Calculated properties

FeTi2S4 (C2/m), (001) surface, 15.0 Å film by LDA (remark: doubtful) → surface energy σ 1.9 J/m^2
MgO (Fm-3m), (110) surface, 13.4 Å film by RPBE+D3 (remark: doubtful: it includes the strain energy of another functional's geometry) → surface energy σ 2.8 J/m^2; vs measured: MgO (Fm-3m): surface energy = 1.2 J/m² (experimental)
YAl2Si2 (P-3m1), (11-20) surface, film 4.2 angstroms in thickness by SevenNet-0 (machine-learned potential) → surface energy σ 1.0 J/m^2
TaAs (I41md), (110) surface, film 4.9 angstroms in thickness by PBEsol → surface energy σ 1.8 J/m^2
Sc3GaN4 (I4/mmm), (100) surface, 11.2 Å film by PET-OMat-S (machine-learned potential) → surface energy σ 1.0 J/m^2
chalcopyrite CuGaSe2 (I-42d), (110) surface, film 7.8 angstroms in thickness by LDA → surface energy σ 0.6 J/m^2
LiBGeO4 (I-4), (100) surface, 6.8 Å film by PBE → surface energy σ 1.4 J/m^2
HfWN2 (P-6m2), (11-20) surface, 8.8 Å film by MACE-MPA-0 (machine-learned potential) → surface energy σ 1.1 J/m^2
Ru3Ga (P63/mmc), (0001) surface, 6.5 Å film by LDA (remark: doubtful: it includes the strain energy of another functional's geometry) → surface energy σ 2.1 J/m^2
C49 ZrSi2, (001) surface, film 5.5 angstroms in thickness by PBE (remark: doubtful: it includes the strain energy of another functional's geometry) → surface energy σ 1.6 J/m^2
RhAl3 (P-6m2), (11-20) surface, film 8.7 angstroms in thickness by MACE-MPA-0 (machine-learned potential) → surface energy σ 1.3 J/m^2
CrB4 (Immm), (110) surface, 7.2 Å film by BLYP (remark: doubtful: it includes the strain energy of another functional's geometry) → surface energy σ 1.7 J/m^2